DFT results

HSE (32% exact exchange) predicts that Se-doped Al39Ga4In5N48 has an energy relative to the unstrained binaries of 61 meV per cation.

HSE (32% exact exchange) predicts that the O defect in Al10Ga36In2N48 (+1.5% strain) has an energy relative to the unstrained binaries of 20 meV per cation.

HSE (32% exact exchange) predicts that the Ge defect in Al18Ga30N48 (+2% strain) has an energy relative to the unstrained binaries of 14 meV per cation.

HSE (32% exact exchange) predicts that O-doped Al26Ga22N48 has an energy relative to the unstrained binaries of 11 meV per cation.

HSE (32% exact exchange) predicts that the Sn defect in Al48N48 (+2% strain) has an energy relative to the unstrained binaries of 8 meV per cation.

HSE (32% exact exchange) gives the Ge defect in Al36Ga12N48 (−1.5% strain) an energy relative to the unstrained binaries of 35 meV per cation.

HSE (32% exact exchange) predicts that Sn in Al28Ga19In1N48 has an energy relative to the unstrained binaries of 22 meV per cation.